DFT results

formula & case & functional & remark & result \\
\hline
InGaZnO$_4$ (amorphous, bare surface) & Ga atom (bonded to 2 C, and to O of the surface) of intact adsorbed GaEt3, θ = 0.86 nm⁻² & HSE06 ΔSCF on r²SCAN+rVV10 geometries & its lab check passed, but had no case like this; one small patch, and a learned potential made the glass; partly dissociated, with a bond stretched by over 18%; its calibration, in a metal, may not carry over; at best metastable, as a reacted form is lower & core-level Ga 2p3/2 binding energy (from the vacuum level of the adsorbate-free surface, calibrated to one measured line) 1123.06 eV \\
NH$_2$/NH-terminated a-Si$_3$N$_4$ (4.3 NH$_2$ nm⁻², 4.3 NH nm⁻²) & Ga atom (bonded to 3 C, and to N of the surface) of intact adsorbed GaEt3, θ = 0.86 nm⁻² & HSE06 ΔSCF on r²SCAN+rVV10 geometries & its lab check passed, but had no case like this; one small patch, and a learned potential made the glass; the surface is metastable, as it has a lower form; its calibration, in a metal, may not carry over & core-level Ga 2p3/2 binding energy (from the vacuum level of the adsorbate-free surface, calibrated to one measured line) 1120.04 eV \\
amorphous SiO$_2$ after drying, with 1.4 free OH/nm² and exposed, strained Si centers & Ga atom (in C4H10Ga; bonded to 2 C, and to O of the surface) of reacted GaEt3 (split into C4H10Ga (on O) and C2H5 (on Si)), θ = 0.69 nm⁻² & HSE06 ΔSCF on r²SCAN+rVV10 geometries & its lab check passed, but had no case like this; one small patch, and a learned potential made the glass; the surface is metastable, as it has a lower form; its calibration, in a metal, may not carry over; other products may be lower & core-level Ga 2p3/2 binding energy (from the vacuum level of the adsorbate-free surface, calibrated to one measured line) 1123.31 eV \\
gaseous tris(diethylamido)gallium (Ga(NEt2)3) & Ga atom (bonded to 3 N), isolated molecule & PBEsol ΔSCF on r²SCAN+rVV10 geometries & its lab check passed, but lacked some of these elements; its calibration, in a metal, may not carry over & core-level Ga 2p3/2 binding energy (from the vacuum level, calibrated to one measured line) 1122.28 eV \\
gaseous isopropoxodimethylgallium (GaMe2(OiPr)) & Ga atom (bonded to O and 2 C), isolated gas-phase molecule & r²SCAN ΔSCF on r²SCAN+rVV10 geometries & its lab check passed, but lacked some of these elements; its calibration, in a metal, may not carry over & core-level Ga 2p3/2 binding energy (from the vacuum level, calibrated to one measured line) 1123.30 eV \\
hydroxylated wurtzite ZnO(0001) with a bridging OH density of 5.6 × 10¹⁴ cm⁻² & Ga atom (in C2H6Ga; bonded to 2 C, and to 2 O of the surface) of the adsorbed product of the step O-H* + GaMe3 → O-GaMe2* + CH4, θ = 0.92 nm⁻² & r²SCAN ΔSCF on r²SCAN+rVV10 geometries & its lab check passed, but had no case like this; the slab has an unscreened polarization field; the slab's own field lowers the top's lines by roughly 0.2 eV against the substrate's; its calibration, in a metal, may not carry over; the product may have lower forms & core-level Ga 2p3/2 binding energy (from the vacuum level of the adsorbate-free surface, calibrated to one measured line) 1119.70 eV \\
GaN(0001) slab with three F adatoms per four first-layer Ga atoms & surface Ga atom (bonded to 3 N and 2 F; 1.8 Å below the surface's top heavy atom; one of 3 alike) & r²SCAN ΔSCF on r²SCAN+rVV10 geometries & its lab check passed, but had no case like this; the slab has an unscreened polarization field; its calibration, in a metal, may not carry over & core-level Ga 2p3/2 binding energy (from the vacuum level, calibrated to one measured line) 1124.84 eV \\
hydroxylated (0001) surface of α-Al$_2$O$_3$ with a bridging OH density of 15.3 nm⁻² & Ga atom (bonded to 3 F, and to O of the surface) of intact adsorbed GaF3, θ = 0.73 nm⁻² & r²SCAN ΔSCF on r²SCAN+rVV10 geometries & its lab check passed, but had no case like this; its calibration, in a metal, may not carry over & core-level Ga 2p3/2 binding energy (from the vacuum level of the adsorbate-free surface, calibrated to one measured line) 1123.11 eV \\
bare Ru(0001) & Ga atom (bonded to 3 C, and to 3 Ru of the surface) of intact adsorbed GaMe3, coverage 0.99 per nm² & r²SCAN ΔSCF on r²SCAN+rVV10 geometries & its lab check passed, but had no case like this; its calibration, in a metal, may not carry over; at best metastable, as a reacted form is lower & core-level Ga 2p3/2 binding energy (from the Fermi level, calibrated to one measured line) 1116.20 eV \\
adsorbate-free β-Ga$_2$O$_3$(010) & surface Ga atom (bonded to 3 O, and to O of the adsorbate; 0.2 Å below the adsorbate-free surface's top heavy atom) beside reacted acetylacetone (enol) (split into C5H7O2 (on Ga) and H (on O)), θ = 0.73 nm⁻² & PBEsol ΔSCF on r²SCAN+rVV10 geometries & its lab check passed, but had no case like this; the surface is metastable, as it has a lower form; its calibration, in a metal, may not carry over; other products may be lower & core-level Ga 2p3/2 binding energy (from the vacuum level of the adsorbate-free surface, calibrated to one measured line) 1122.82 eV \\
bare Co(0001) surface & Ga atom (in CH3Ga; bonded to C, and to 3 Co of the surface) of reacted GaMe3 (split into CH3Ga (on Co) and 2 × CH3 (on Co)), θ = 1.19 nm⁻² & PBEsol ΔSCF on r²SCAN+rVV10 geometries & its lab check passed, but had no case like this; its calibration, in a metal, may not carry over; other products may be lower & core-level Ga 2p3/2 binding energy (from the Fermi level, calibrated to one measured line) 1116.29 eV \\
bare GaAs(110) & surface Ga atom (bonded to 3 As, and to C of the adsorbate; 0.1 Å below the adsorbate-free surface's top heavy atom) beside reacted GaMe3 (split into C2H6Ga (on As) and CH3 (on Ga)), coverage 0.74 per nm² & r²SCAN ΔSCF on r²SCAN+rVV10 geometries & its lab check passed, but had no case like this; its calibration, in a metal, may not carry over; other products may be lower & core-level Ga 2p3/2 binding energy (from the vacuum level of the adsorbate-free surface, calibrated to one measured line) 1121.42 eV \\
clean MgO(100) & Ga atom (bonded to 3 C, and to O of the surface) of intact adsorbed GaMe3, θ = 0.71 nm⁻² & PBEsol ΔSCF on r²SCAN+rVV10 geometries & its lab check passed, but had no case like this; its calibration, in a metal, may not carry over & core-level Ga 2p3/2 binding energy (from the vacuum level of the adsorbate-free surface, calibrated to one measured line) 1120.84 eV \\
unpassivated silicon (100) in the p(2×2) tilted-dimer structure & Ga atom (in C2H6Ga; bonded to 2 C, and to Si of the surface) of reacted GaMe3 (split into C2H6Ga (on Si) and CH3 (on Si)), θ = 0.85 nm⁻² & r²SCAN ΔSCF on r²SCAN+rVV10 geometries & its lab check passed, but had no case like this; its calibration, in a metal, may not carry over; other products may be lower & core-level Ga 2p3/2 binding energy (from the vacuum level of the adsorbate-free surface, calibrated to one measured line) 1122.12 eV \\
clean NiAl(110) & Ga atom (bonded to 3 Cl, and to Ni of the surface) of intact adsorbed GaCl3, θ = 1.08 nm⁻² & r²SCAN ΔSCF on r²SCAN+rVV10 geometries & its lab check passed, but had no case like this; its calibration, in a metal, may not carry over; at best metastable, as a reacted form is lower & core-level Ga 2p3/2 binding energy (from the Fermi level, calibrated to one measured line) 1117.15 eV \\
a-HfO$_2$ with OH coverage of 6.7 nm⁻² & Ga atom (bonded to 3 C, and to O of the surface) of intact adsorbed GaEt3, θ = 0.84 nm⁻² & HSE06 ΔSCF on r²SCAN+rVV10 geometries & its lab check passed, but had no case like this; one small patch, and a learned potential made the glass; its calibration, in a metal, may not carry over & core-level Ga 2p3/2 binding energy (from the vacuum level of the adsorbate-free surface, calibrated to one measured line) 1120.30 eV \\
bare Rh(111) surface & Ga atom (in CH3Ga; bonded to C, and to 3 Rh of the surface) of reacted GaMe3 (split into CH3Ga (on Rh) and 2 × CH3 (on Rh)), θ = 1.01 nm⁻² & PBEsol ΔSCF on r²SCAN+rVV10 geometries & its lab check passed, but had no case like this; its calibration, in a metal, may not carry over; other products may be lower & core-level Ga 2p3/2 binding energy (from the Fermi level, calibrated to one measured line) 1116.10 eV \\
gaseous triethylgallium (GaEt3) & Ga atom (bonded to 3 C), isolated gas-phase molecule & HSE06 ΔSCF on r²SCAN+rVV10 geometries & its lab check passed, but lacked some of these elements; its calibration, in a metal, may not carry over & core-level Ga 2p3/2 binding energy (from the vacuum level, calibrated to one measured line) 1122.77 eV \\
bare Ir(111) surface & Ga atom (in C2H6Ga; bonded to 2 C, and to 3 Ir of the surface) of the adsorbed product of the step GaMe3 → GaMe2* + Me*, θ = 0.98 nm⁻² & PBEsol ΔSCF on r²SCAN+rVV10 geometries & its lab check passed, but had no case like this; its calibration, in a metal, may not carry over; the product may have lower forms & core-level Ga 2p3/2 binding energy (from the Fermi level, calibrated to one measured line) 1115.89 eV \\
gaseous methylgallium (GaMe) & Ga atom (bonded to C), isolated gas-phase molecule & r²SCAN ΔSCF on r²SCAN+rVV10 geometries & its lab check passed, but lacked some of these elements; its calibration, in a metal, may not carry over & core-level Ga 2p3/2 binding energy (from the vacuum level, calibrated to one measured line) 1124.34 eV \\
TiN(111) slab capped by a complete O plane in place of the next N plane, with one O–H bond per three capping O atoms & Ga atom (bonded to 3 C, and to O of the surface) of intact adsorbed GaMe3, θ = 1.08 nm⁻² & RPBE ΔSCF on r²SCAN+rVV10 geometries & its lab check passed, but had no case like this; an idealized termination; its calibration, in a metal, may not carry over; the hole is probably overscreened in this small cell & core-level Ga 2p3/2 binding energy (from the Fermi level, calibrated to one measured line) 1116.69 eV \\